{"compound": "bare W(110)", "system": "surface W atom (bonded to H and 10 W, and to O of the adsorbate; 0.1 Å above the adsorbate-free surface's top heavy atom) beside the adsorbed product of the step OH* → O* + H* (earlier: OH is adsorbed alone), coverage 0.88 per nm²", "method": "r²SCAN ΔSCF on r²SCAN+rVV10 geometries", "remark": "its lab check passed, but had no case like this; the product may have lower forms", "EB(W 4f7/2) (EF = 0, calibrated to one experimental line) [eV]": 31.54, "ΔBE(W 4f7/2) vs. the substrate peak [eV]": 0.15, "W 4f7/2 initial-state shift vs. the substrate line [eV]": 0.29, "core-hole screening contribution to the W 4f7/2 BE shift relative to the substrate signal [eV]": -0.14}